Simulation summary

rSCAN predicts that orthorhombic Cu5IrTi2 [#21] has a formation energy of -0.23 eV/atom.

revTPSS predicts that triclinic Ag2BaSiS3Se [#1] (remark: doubtful: it includes the strain energy of another functional's geometry) has a formation energy of -0.87 eV/atom.

r2SCAN predicts that rhombohedral Ba2NaKBr6 [#146] has a formation energy of -2.33 eV/atom.

PBEsol gives rhombohedral LaBaNO [#160] a formation energy of -1.99 eV/atom.

HSE06 gives hexagonal InAu6Mg [#187] a formation energy of -0.27 eV/atom.

r2SCAN+rVV10 predicts that Zr2NiS4 [Cm] has a formation energy of -1.65 eV/atom.

HSE06 gives trigonal NiPS [#156] (remark: doubtful: it includes the strain energy of another functional's geometry) a formation energy of -0.12 eV/atom.

PBEsol gives rhombohedral Al4BAs3Sb2 [#160] a formation energy of -0.02 eV/atom.

MACE-MPA-0 (machine-learned potential) gives tetragonal CuNiV2 [#123] a formation energy of -0.02 eV/atom.

PBEsol predicts that tetragonal Ga5In2P7 [#119] has a formation energy of -0.33 eV/atom.

vdW-DF2 predicts that SiGeS2Se2 [P-3m1] has a formation energy of -0.30 eV/atom.

rev-vdW-DF2 predicts that monoclinic Re2W2TeSSe6 [#6] has a formation energy of -0.29 eV/atom.

r2SCAN gives orthorhombic VMgO3 [#63] a formation energy of -2.81 eV/atom.

PBEsol gives Zn2SnSeS3 [Cm] a formation energy of -0.58 eV/atom.

PBEsol predicts that monoclinic Nb2La5O12 [#12] has a formation energy of -3.31 eV/atom.

PBEsol predicts that Ba2CdF6 [P-3m1] has a formation energy of -3.27 eV/atom.

r2SCAN predicts that orthorhombic Pt8La2SrBa [#71] has a formation energy of -0.99 eV/atom.

PBEsol predicts that As2ZrO5 [Cmc21] has a formation energy of -1.99 eV/atom.

r2SCAN+SOC gives HfZr2RuN4 [P-6m2] a formation energy of -1.08 eV/atom.

HSE06 predicts that tetragonal Mn3Ca2As2O2 [#119] has a formation energy of -1.57 eV/atom.

PBEsol predicts that Ga2BiSbS8 [Cmmm] has a formation energy of -0.09 eV/atom.

vdW-DF3-opt2 gives triclinic InScCu2S3Te [#1] a formation energy of -0.78 eV/atom.

r2SCAN-L gives tetragonal CuAuNi2 [#123] a formation energy of 0.09 eV/atom.

r2SCAN predicts that TaNbN2 [Pmm2] (remark: doubtful: two programs disagree under PBEsol) has a formation energy of -1.30 eV/atom.